Computed values

Calculations on Bi₂PbO₆ [P3̄1m] with r²SCAN yield a V/N of 16.0 Å^3/atom.

With r²SCAN+rVV10, we obtain for Pd₂TeSe₃ [P1] a formation enthalpy of -0.30 eV/atom.

With HSE, we obtain for Rb2SiO3 [Cmcm] a computed minimum vertical gap between the valence and conduction bands of 5.17 eV and a density ρ of 3.67 g/cm3.

Calculations on VFeCoO₄ [Cm] with r²SCAN (remark: the magnetic order is undecided) yield a total magnetic moment per atom of 0.00 μB per atom.

Calculations on BaSi₂O₅ [P3̄] with r²SCAN+rVV10 yield a formation enthalpy of -3.05 eV/atom. As measured, BaSi2O5 (Pnma) has a formation enthalpy of -2553.1 kJ/mol (298 K).

With HSE, we obtain for TaBi₂NaO₆ [R3] a computed minimum vertical gap between the valence and conduction bands of 4.45 eV, a density ρ of 8.18 g/cm3 and an energy relative to the most stable decomposition products of 52 meV/atom.

With r²SCAN, we obtain for Ru₆Ta₂B [Fm3̄m] a total magnetic moment per atom of 0.00 μB per atom.

Calculations on FeCl₂ [Pnnm] with r²SCAN+U+rVV10 yield a max. AM spin splitting of 0.38 eV, a mean altermagnetic band splitting of 0.062 eV and an energy of the lowest non-altermagnetic order relative to the lowest altermagnetic order of 7.8 meV per magnetic atom.